gas-phase dissociation GaCl3(py)⁻ → GaCl2(py)⁻ (as loosely held pieces) + Cl, py: pyridine by ωB97M-V//ωB97X-D3(BJ) (remark: not checked against measurements) -> energy of dissociation at 0 K 3.39 eV
interstitial B in a stack of monoclinic HfO2(001) between Ti3AlC(001) electrodes, in the electrode's outer plane at interface 1, 7.5×10¹³ per cm² by HSE06 hybrid DFT (remark: one site in one model; run without spin) -> Bader charge of the B atom -2.63 e
zinc blende Si0.5Ge0.5, Cu-on-Si substitution, an ordered alloy, charge -2, spin 1/2, about Cs symmetry, nucleus: Ge with 4 Si at 2.40 to 2.41 Å, 3.99 Å from the atom with the most spin, mean of 2 alike by PBEsol on HSE06 geometries (remark: the isotropic part lacks core polarization) -> a_iso(⁷³Ge) -7.10 MHz, anisotropic ⁷³Ge hyperfine coupling constant b (A∥ = a + 2b) -1.43 MHz
OSG (SiCOH) with two methyl groups per three Si atoms (modeled as Si27C18O45H54), reaction Si-O + HF → Si-F + H-O of one molecule with one Si-O bond, one bond chosen as representative, 1.63 Å long, coordination 3 O + 1 C at the attacked Si and 2 Si at the leaving O, angle at that O 148° by transition-state theory on r2SCAN+rVV10 (remark: not checked against measurements; the glass is a bond-switching model; the highest of 2 saddles; no tunnelling or back reaction) -> log10(A/s⁻¹) at 25 °C (ZPE term included in A) 13.4, log₁₀ of the elementary-step rate constant in s⁻¹ once the molecule has reached the bond, at 400 °C 8.0, log10 of the reaction rate per bond in s⁻¹ at 400 °C, in equilibrium with the gas at 1 bar -1.4, log10(A/s⁻¹) at 400 °C (ZPE term included in A) 12.9, log₁₀ of the elementary-step rate constant in s⁻¹ once the molecule has reached the bond, at 900 °C 9.9, log10 of the reaction rate per bond in s⁻¹ at 900 °C, in equilibrium with the gas at 1 bar 1.5
(Gd,Si):Hf0.5Zr0.5O2, tetragonal P42/nmc, 12.5% Gd plus 6.25% Si cation-site substitution with compensating vacancies on 3.12% of O sites, 0 GPa, Hf13Zr13Gd4Si2O62 quasirandom supercell, single configuration by r2SCAN+rVV10 (remark: the tetragonal cell is distorted, and is tetragonal only on average) -> average QTAIM atomic charge of Gd 2.22 e, average QTAIM atomic charge of Hf 2.73 e, average QTAIM atomic charge of Zr 2.69 e, average QTAIM atomic charge of Si 3.31 e, average QTAIM atomic charge of O -1.39 e
gas-phase reaction Ti(NMe2)3(OtBu) → Ti(NMe2)2(OtBu) + NMe2 by CCSD(T)//PBE0-D3(BJ) (remark: not checked against measurements) -> bond strength as the dissociation enthalpy at T = 298 K 340.5 kJ mol⁻¹
bare Mo(110) surface, MoO2Cl2 adsorbed on a full inhibitor layer of hexafluoroacetylacetone (enol) (bound by Hhfac → C5HO2F6* + ½ H2; 2.6 per nm²), less one molecule per cell,, cell footprint 1.54 nm² by transition-state theory on r2SCAN+rVV10 (remark: not checked against measurements; with estimated vibrations) -> Arrhenius desorption activation energy of the intact molecule at 400 °C 3.87 eV, log₁₀ of the Arrhenius prefactor for desorption of the intact molecule, in s⁻¹, at 400 °C 18.2, log10 of the first-order rate constant for molecular desorption in s⁻¹ at 250 °C -19.2, log10 of the first-order rate constant for molecular desorption in s⁻¹ at 400 °C -10.8, log10 of the first-order rate constant for molecular desorption in s⁻¹ at 550 °C -5.6
3C-SiC [F-43m], O on C's site, in its lowest form at each charge by HSE06 hybrid DFT (remark: a charge isn't stable at this strain; not checked against measurements) -> thermodynamic transition level ε(+1/0) relative to the valence band maximum at a hydrostatic volumetric strain of -1.5% 2.356 eV, thermodynamic transition level ε(+1/0) relative to the valence band maximum at a hydrostatic volumetric strain of +1.5% 2.289 eV, Ev-referenced +1/0 charge-state transition energy at -2% biaxial strain in the (001) plane, most favourable orientation 2.272 eV, Ev-referenced +1/0 charge-state transition energy at +2% biaxial strain in the (001) plane, most favourable orientation 2.096 eV, (+1/0) charge transition level above the VBM at -1% strain under uniaxial stress along [110], most favorable defect orientation 2.235 eV, (+1/0) charge transition level above the VBM at +1% strain under uniaxial stress along [110], most favorable defect orientation 2.229 eV
a-HfO2 (6.7 OH/nm²), band of the bend of OH bonded to two Hf (the 3rd highest in wavenumber of 5 such; 3 modes per cell), cell covering 1.2 square nanometres by r2SCAN+rVV10 (remark: such values missed their lab check in r2SCAN+rVV10; one small patch, and a learned potential made the glass) -> ν̃_harm of the band's lowest-wavenumber component 783 cm-1, maximum harmonic wavenumber among the band's modes 825 cm-1, ω_harm for an E-field along the surface normal 796 cm-1, harmonic IR band position for light polarized parallel to the surface 801 cm-1
amorphous SiO2 with 4.1 OH per nm², band of the bend of OH bonded to Si (mixed with the Si-O stretch of OH bonded to Si; motion of the slab's own bonds; the 3rd highest in wavenumber of 3 such; one mode per cell) at the reacting site before the step O-H* + Si(nPr)(OMe)3 → O-Si(nPr)(OMe)2* + MeOH, 1.5 nm² cell by DFT (PBEsol) (remark: not checked against measurements; one small patch, and a learned potential made the glass; less sure, as it couples to atoms that were held; rough, from few k-points) -> total in-plane IR intensity per cell (both components added) 360 km/mol
the gas-phase dissociation RuCl(CO)4 → Ru(CO)4 + Cl by r2SCAN-D4//ωB97X-D3(BJ) (remark: not checked against measurements) -> BDE(0 K) 2.89 eV
h-BN, Ni-on-B substitution by r2SCAN+rVV10 with HSE06 band edges (remark: less sure for a partly filled d or f shell; a charge may not be stable; the host's gap may be too narrow; this method missed its lab check) -> (−2/−1) CTL above the VBM 5.26 eV, (−2/−1) CTL below the CBM 0.25 eV
β-Si3N4 [P63/m], defect pair of a N-site vacancy and a P-on-Si substitution, charge -3, spin 1/2, on the N site with 3 Si at a mean 1.74 Å, about Cs symmetry, nucleus: Si with 4 N at 1.63 to 1.78 Å, 4.07 Å from the atom with the most spin by DD-PBE0 on HSE06 geometries (remark: its atoms moved far from the named sites) -> Voronoi atomic spin population ρ 0.013 electrons
gaseous VI, name: vanadium monoiodide by PBE0-D3(BJ)//ωB97X-D3(BJ) (remark: not checked against measurements; probably a little low, as the bonds to iodine come out too short) -> electron affinity at the fixed neutral geometry 0.99 eV
additional gold atom in the amorphous W4N matrix, atom relaxed after insertion at the largest voids, unweighted mean over sites by r2SCAN meta-GGA (remark: not checked against measurements; a learned potential made the glass) -> E_sol (ref. bulk Au) 1.30 eV
an O vacancy near the interface of Hf0.5Zr0.5O2/SiO2 on Si(001), 3.7 Å into the amorphous Hf0.5Zr0.5O2 from interface 3, the second interface of SiO2 with Hf0.5Zr0.5O2, at a site bonded to 2 Hf + 1 Zr by HSE06 hybrid DFT (remark: one site in one model; a metastable level; not converged with the cell's size; this method missed its lab check; includes rebonding) -> E − Ev of Si for the vertical +1 → 0 transition 1.41 eV, structural relaxation energy after vertical charging, q = +1 to q = 0 0.87 eV, offset ΔQ of the potential energy minima in the configuration coordinate diagram, +1/0 6.9 amu^½ Å
capture of a free electron by vapor-phase TiF2(NH2) with dissociation to TiF2⁻ + NH2 by ωB97M-V//ωB97X-D3(BJ) (remark: not checked against measurements) -> 0 K thermochemical limit for the reaction 3.00 eV
(001)-oriented o-Hf0.5Zr0.5O2 (Pca2_1) between two shorted LaNiO3(001) electrodes terminated by NiO2 planes, 8 cation planes thick, ordered alloy, cubic perovskite LaNiO3 strained to fit the film, abrupt single-domain model, polarization counted from cubic fluorite, at the interface that the polarization points away from by r2SCAN+rVV10 (remark: not checked against measurements; the electrode is strained by up to 6.2%; an electrode reconstructed) -> areal density of Zr(film)–O(electrode) contacts 3.8 per nm², minimum distance between Zr in the film and O in the electrode 2.31 Å, average Zr(film)–O(electrode) bond length 2.31 Å, areal density of Zr(film)–Ni(electrode) contacts 7.6 per nm², minimum distance between Zr in the film and Ni in the electrode 3.14 Å, average Zr(film)–Ni(electrode) bond length 3.36 Å
adsorbate-free Cu(111) against model SiOCH (methylated a-SiO2, 2.8 Si-bound CH3 and 1.4 OH per square nanometre), initial uptake of (diisopropylamino)silane after the inhibitor aniline (100 Pa; a full layer wherever it stays), p_precursor = 10 Pa by transition-state theory on r2SCAN+rVV10 (no better than guessing on published processes) (remark: this method missed its lab check on sticking probabilities; first steps on ideal surfaces, not a film's selectivity; one patch of a glass that a learned potential made; the slab may have a lower form; this approach missed its lab check on selectivity; uptake on Cu(111) is rough; uptake on SiOCH is rough) -> log10 of the ratio of the uptake rate on Cu(111) to that on SiOCH at 150 °C -39.3, log10 of the ratio of the uptake rate on Cu(111) to that on SiOCH at 250 °C -31.5, log10 of the ratio of the uptake rate on Cu(111) to that on SiOCH at 350 °C 4.6
the gas-phase reaction Hf(CH3)2Cp2 + cyclo[OSiH2OSiH2] → Hf(OSiH2OSiH2(cyclo[CHCHCHCHCH]))(CH3)2Cp, second reactant: a molecular model of a siloxane ring of two Si; surface modeled: silica by ωB97X-D3(BJ) -> partial charge on the product's hafnium atom (Hirshfeld scheme) 0.69 e, Hirshfeld charge q(Si) at the product's reaction site 0.41 e
ZnO, La-on-Zn substitution, +1 charge state, 1 × 10²⁰ defects per cm³, excluding scattering by free carriers, isotropic average by HSE06 (partly with r2SCAN force constants) + T-matrix and Boltzmann transport (remark: the same calculation in r2SCAN missed its lab check on dopants that give free carriers; the defect's scattering is probably a little low) -> lattice thermal conductivity κL at 300 K including only the force-constant perturbation of the defect 33.1 W/m-K
bare W(110), ordered monolayer of the alcohol C4H10O (R-OH → RO* + ½ H2, R = butyl), 4.72 molecules per nm², 1 per cell by optB88-vdW on rev-vdW-DF2 geometries (remark: this kind of calculation missed its lab check; such changes were mostly too negative; noisy by about 0.05 eV) -> coating-induced work function change -2.44 eV
process AlH(NiPr2)(g) + e⁻ → Al(NiPr2)(g) + H⁺(g) + 2e⁻ by B2GP-PLYP-D3(BJ)//ωB97X-D3(BJ) (remark: not checked against measurements) -> 0 K thermochemical limit for the reaction 15.30 eV
Cl-terminated Si(100)-(2×1), one Cl per dimer atom, etch step (*Ge)(*Si)(*SiCl)SiCl → the surface without it + SiCl2(g) (SiCl2 leaving, with its neighbour's Cl; Ge in place of one of the site's Si neighbours), simulation cell with a 1.18 nm² cross-section parallel to the surface by r2SCAN+rVV10 -> zero-point correction to the activation barrier -0.10 eV